r2SCAN meta-GGA gives a Zn atom (bonded to 4 O; 2.43 Å from the defect) at an O vacancy with one H 2.6 Å away (charge -1; as H on metal; the missing O was bonded to 1 Ga and 2 Zn; the metals nearest to the vacant site are Zn at 1.4 Å, Zn at 1.5 Å, Zn at 1.8 Å, Ga at 2.5 Å and Zn at 2.9 Å) in non-crystalline Ga-Zn oxide of metal composition Ga:Zn = 1:5 (remark: not checked against measurements; a learned potential made the glass; it may ionize in a larger cell; metals trap two of the electrons, and in HSE06 such forms are almost never as stable as charge +1; without the cell's charged background, about 0.2 eV higher per unit of positive charge; with the core hole its sign may differ) an initial-state Zn 1s binding-energy shift (relative to its element's mean in the defect-free film) of 0.10 eV and an initial-state Zn 1s binding-energy shift (relative to the same atom without the defect) of 0.19 eV.